First-principles data

GLLB-SC run on Sr2MgWO6 (strontium magnesium tungsten oxide) (#87), -1.2% isotropic strain within the (001) plane (remark: doubtful) finished: mean electron mass = 1.78 electron masses
r2SCAN meta-GGA run on Zr2TiNbC2Si2 (Pmm2), +0.8% biaxial strain in the (010) plane finished: lattice constant a = 3.153 Å, lattice constant b = 5.952 Å, lattice constant c = 6.652 Å, density = 5.366 g/cm³, mean distance to the nearest neighbour = 2.298 Å, shortest distance from C to its first shell of neighbours = 2.151 Å
WC run on HfTi3Si4 (hafnium titanium silicide) (#11), -1.5% isotropic strain within the (001) plane finished: density of states within about 0.4 eV of the Fermi level = 0.385 states/eV per atom
PET-OMat-S (machine-learned potential) run on Pb3Zr2S7 (lead zirconium sulfide) (#139) finished: volume = 25.6 Å³ per atom